Sc2TeSe (space group R-3m) by DFT (r2SCAN) → permittivity at 633 nm (ε1) -3.0, permittivity at 633 nm (ε2) 7.0
LuNi4Cd (space group F-43m, No. 216) by DFT (r2SCAN) → formation energy -0.34 eV/atom